{"formula": "ZrFe4Si2", "sg": "P4_2/mnm, tetragonal", "xc": "DFT-r2SCAN", "remark": "doubtful", "V/N [Å^3/atom]": 13}
{"formula": "AgCuHgGeTe4", "sg": "I-4, tetragonal", "case": "neutral Ge_Ag center, 32-atom supercell, elemental reference states", "xc": "r²SCAN+SOC", "remark": "doubtful: it includes the strain energy of another functional's geometry", "formation energy E_f [eV]": 1.5}
{"formula": "SrYAgSTe2", "sg": "Cmcm, orthorhombic", "xc": "DFT-PBEsol", "polycrystalline transverse sound velocity [km/s]": 2.215, "Debye characteristic temperature from elastic data [K]": 245.4}
{"formula": "PtCu2Al", "sg": "I-4m2, tetragonal", "xc": "v2-sregTM", "calculated Eg [eV]": 0.0}
{"formula": "Fe4Co", "sg": "P-3m1, trigonal", "xc": "DFT-r2SCAN", "near-Fermi-level density of states (DOS, window half-width ≈ 0.4 eV) [states/eV per atom]": 1.395}
{"formula": "CoAsO4", "sg": "Pnc2, orthorhombic", "case": "Ni_Co center, 1 out of 4", "xc": "DD-RSH-CAM", "calculated gap between the highest occupied and lowest unoccupied levels [eV]": 2.029, "M_tot per cell [μB]": 1, "maximum local spin moment [μB]": 1.164}
{"formula": "Ti2Ag3 (100) surface", "sg": "P4/nmm, tetragonal", "case": "8.3 Å slab", "xc": "DFT-r2SCAN", "work function φ [eV]": 3.9}
{"formula": "Ca2MgNi2O6", "sg": "Amm2, orthorhombic", "xc": "SevenNet-l3i5 (machine-learned potential)", "remark": "doubtful: the cell and its end members may not have kept one structure", "ΔH_mix relative to Ca3Ni2O6 (I4/mmm) and Mg3Ni2O6 (I4/mmm) [meV atom⁻¹]": 3.170}
{"formula": "Y2TaNbSi2", "sg": "P-4m2", "case": "neutral Ta interstitial, 24-atom cell", "xc": "r²SCAN-L", "near-Fermi-level density of states (DOS, window half-width ≈ 0.4 eV) [states/eV per atom]": 0.635}
{"formula": "BaY3Ru (001) surface", "sg": "Pmma, orthorhombic", "case": "13.3 Å slab", "xc": "DFT-HSE06", "work function φ [eV]": 2.7}
{"formula": "magnesium titanate", "sg": "P-1, triclinic", "xc": "r²SCAN+rVV10", "formation energy from the elements [eV atom⁻¹]": -3.1, "expt.": "MgTiO3 (R-3): formation enthalpy -1573.6 kJ/mol"}
{"formula": "Ta3W3S6SbTe5", "sg": "Cm", "case": "middle pair", "xc": "PET-OMat-S (machine-learned potential)", "remark": "doubtful: it includes the strain energy of another functional's geometry", "energy change ΔE on forming the pair from isolated defects [eV]": -0.353}
{"formula": "MgPtAl5", "sg": "P4/mmm, tetragonal", "case": "Ga_Al center (11-fold site), 1 out of 20", "xc": "DFT-PBEsol", "near-Fermi-level density of states (DOS, window half-width ≈ 0.4 eV) [states/eV per atom]": 0.339}
{"formula": "cadmium indate", "sg": "I4_1/amd, tetragonal", "case": "Ti_Cd center, 1 out of 4", "xc": "DFT-HSE06", "remark": "doubtful: it includes the strain energy of another functional's geometry", "energy of substitution [eV]": -2.3}
{"formula": "HfVAu4 (110) surface", "sg": "P4/mmm, tetragonal", "case": "7.4 Å slab", "xc": "DFT-HSE06", "calculated Eg [eV]": 0.0}
{"formula": "TaSiP", "case": "(100) film, about 8 Å thick (on the ordered crystal's own axes), with W for the outermost Ta", "xc": "DFT-r2SCAN", "near-Fermi-level density of states (DOS, window half-width ≈ 0.2 eV) [states/eV per atom]": 0.216}
{"formula": "SnGa2O4", "sg": "Ama2, orthorhombic", "case": "Cl_O center (site 1 of 3), 1 out of 24", "xc": "r²SCAN+rVV10", "remark": "doubtful: it includes the strain energy of another functional's geometry", "energy of substitution [eV]": 3.7}
{"formula": "TiMo3S2Te6", "sg": "Pm, monoclinic", "xc": "DFT (LDA)", "near-Fermi-level density of states (DOS, window half-width ≈ 0.4 eV) [states/eV per atom]": 0.416}
{"formula": "Ti4Co", "sg": "I4/m", "case": "(100) surface, 14.0 Å film", "xc": "DFT-PBEsol", "surface energy γ [J/m^2]": 2.3}
{"formula": "Zn3PBrI2", "sg": "Pm, monoclinic", "case": "Ga_Zn center (site 3 of 3), 1 out of 12", "xc": "DFT-PBEsol", "M_tot per cell [μB]": 0.926, "maximum local spin moment [μB]": 0.194}
{"formula": "Rh5CoAl4 (110) surface", "sg": "P4/mmm, tetragonal", "case": "4.2 Å slab", "xc": "DFT-r2SCAN", "magnetic moment [Bohr magnetons per atom]": 0.3}
{"formula": "Ba3Au8Sn3", "sg": "C2/m, monoclinic", "case": "Cu_Au center (8-fold site), 12.5% Cu doping", "xc": "DFT-HSE06", "near-Fermi-level density of states (DOS, window half-width ≈ 0.4 eV) [states/eV per atom]": 0.362}
{"formula": "TaVSi", "sg": "P4/nmm, tetragonal", "xc": "PET-OMat-S (machine-learned potential)", "formation energy from the elements [eV atom⁻¹]": -0.6}
{"formula": "YO2", "sg": "C2/m, monoclinic", "xc": "DFT-PBEsol", "calculated minimum direct band gap [eV]": 3.954}
{"formula": "Ir2CoGe4", "case": "(110) slab, approximately 10 Å thick, indexed in the ordered unit cell, with Si on the outermost Ge sites", "xc": "HSEsol", "calculated Eg [eV]": 0.0}
{"formula": "ordered GaSe0.375S0.625", "sg": "P3m1, trigonal", "case": "neutral Se_S center (site 3 of 5), supercell of 48 atoms", "xc": "rVV10", "calculated width of the largest electronic gap close to EF [eV]": 0.743, "calculated gap between the highest occupied and lowest unoccupied levels [eV]": 0.743}
{"formula": "MgPd6Ag5", "sg": "C2/m, monoclinic", "case": "neutral V_Pd center (next to 6 Ag, 2 Mg and 4 Pd), supercell of 36 atoms", "xc": "HSEsol", "near-Fermi-level density of states (DOS, window half-width ≈ 0.4 eV) [states/eV per atom]": 0.267}
{"formula": "In3Te4", "sg": "R-3m, rhombohedral", "case": "Cd_In center (site 1 of 2), 1 out of 12", "xc": "HSE06+D3(BJ)", "remark": "doubtful", "near-Fermi-level density of states (DOS, window half-width ≈ 0.4 eV) [states/eV per atom]": 0.176}
{"formula": "L12 PdCu3", "sg": "Pm-3m, cubic", "case": "Bi_Pd center, 1 out of 8", "xc": "vdW-DF2", "remark": "doubtful: it includes the strain energy of another functional's geometry", "energy of substitution [eV]": 1.9}
{"formula": "FeCo3Pd2 (11-20) surface", "sg": "P3m1, trigonal", "case": "5.2 Å slab", "xc": "DFT (LDA)", "remark": "doubtful: it includes the strain energy of another functional's geometry", "surface energy γ [J/m^2]": 2.6}
{"formula": "NiCuSn2 (11-20) surface", "sg": "P-3m1, trigonal", "case": "8.0 Å slab", "xc": "DFT-r2SCAN", "mean nearest-neighbour distance [Å]": 2.547, "film thickness t from the outermost nuclear positions [Å]": 6.022, "smallest interatomic separation [Å]": 2.529}
{"formula": "Si6C5Ge", "sg": "C222, orthorhombic", "case": "neutral Ge_Si center (3-fold site), 72-atom supercell, elemental reference states", "xc": "DFT-r2SCAN", "formation energy E_f [eV]": 1.0}